Computed values

## B7O2N5F2 (P2_1, #4)
r2SCAN+rVV10 results
self-trapped hole (STH) binding energy: 0.04 eV
ε_STH − ε_VBM: 0.27 eV

## eulytite (bismuth orthosilicate)
DFT (r2SCAN) results
self-trapped hole (STH) binding energy: 0.26 eV
ε_STH − ε_VBM: 0.82 eV

## CaHfB2O6 (R-3, #148)
DFT (r2SCAN) results
self-trapped hole (STH) binding energy: 0.83 eV
ε_STH − ε_VBM: 2.23 eV

## ordered Ge0.5Si0.5O2 (P3_121, #152)
DFT (r2SCAN) results
self-trapped hole (STH) binding energy: 0.80 eV
ε_STH − ε_VBM: 2.15 eV

## DyOCl (P4/nmm)
r2SCAN+rVV10 results
self-trapped hole (STH) binding energy: 0.54 eV
ε_STH − ε_VBM: 1.44 eV
hole hopping activation energy Ea: 0.05 eV

## K2SH2Se (Pm, #6)
DFT (r2SCAN) results
self-trapped hole (STH) binding energy: 0.61 eV
ε_STH − ε_VBM: 2.19 eV

## Sn(PO4)(OH)·H2O (P-1, #2)
r2SCAN+rVV10 results
self-trapped hole (STH) binding energy: 1.32 eV
ε_STH − ε_VBM: 3.12 eV
energy level above the VBM of a hole self-trapped on O: 3.12 eV

## wolframite-type magnesium tungsten oxide (P2/c, #13)
DFT (r2SCAN) results
self-trapped hole (STH) binding energy: 0.72 eV
ε_STH − ε_VBM: 1.96 eV

## potassium tetrachlorostannate(II) (Cc, #9)
DFT (r2SCAN) results
self-trapped hole (STH) binding energy: 1.31 eV
ε_STH − ε_VBM: 2.89 eV

## chalcopyrite CaGeN2
DFT (r2SCAN) results
remark: no self-trapped carrier was found
self-trapped hole (STH) binding energy: 0.00 eV

## Ba2Mo2O5HF7 (P1, #1)
DFT (r2SCAN) results
self-trapped hole (STH) binding energy: 1.45 eV
ε_STH − ε_VBM: 3.41 eV

## Be8BCl3F16 (Pmm2, #25)
r2SCAN+rVV10 results
self-trapped hole (STH) binding energy: 0.55 eV
ε_STH − ε_VBM: 1.55 eV

## SmNdO2Br2 (Pmma, #51)
r2SCAN+rVV10 results
self-trapped hole (STH) binding energy: 0.26 eV
ε_STH − ε_VBM: 1.20 eV

## MgBe3S4 (magnesium beryllium sulfide) (Pmn2_1, #31)
DFT (r2SCAN) results
remark: no self-trapped carrier was found
self-trapped hole (STH) binding energy: 0.00 eV

## InAlCl4 (P21/c)
DFT (r2SCAN) results
self-trapped hole (STH) binding energy: 1.31 eV
ε_STH − ε_VBM: 2.93 eV

## SrPbW2O8 (strontium lead tungsten oxide) (I-4, #82)
DFT (r2SCAN) results
self-trapped hole (STH) binding energy: 0.38 eV
ε_STH − ε_VBM: 1.14 eV